Computed values

Formula; Space group; Functional; DD-r2SCANH minimum direct gap minus fundamental gap [eV]
Ba1 K1 Nb1 O6 Sn1; F4̄3m, no. 216; DD-r2SCANH with spin-orbit coupling; 0.00
kappa-gallium oxide; Pna2₁, no. 33; DD-r2SCANH with spin-orbit coupling; 0.00